First-principles data

* Pb8Cu2O9 [P1, #1]: r2SCAN+U volume 20.9 Å³/atom
* InAlF4 [Cc, #9]: r2SCAN volume 13.6 Å³/atom
* Y2NiGeO6 [P21/c, #14]: r2SCAN+U volume 10.9 Å³/atom
* Ba2RhCd [P21/m]: r2SCAN volume 34.3 Å³/atom
* Be5ZnAs2Se3 [Imm2, #44]: r2SCAN+rVV10 volume 16.9 Å³/atom
* Ti4Si2N7 [P-3m1, #164]: r2SCAN volume 10.0 Å³/atom
* CsSnSb [P63mc, #186]: r2SCAN+rVV10 volume 40.7 Å³/atom
* Zn3BeS4 [I-42m, #121]: r2SCAN volume 18.1 Å³/atom
* Ta5Nb2 [P6/mmm, #191]: r2SCAN volume 18.8 Å³/atom
* KPbSb [Pnma, #62]: r2SCAN volume 39.2 Å³/atom
* Ca2SmTaO6 [P21, #4]: r2SCAN volume 13.3 Å³/atom
* pyrochlore Ca2Ru2O7: r2SCAN volume 12.1 Å³/atom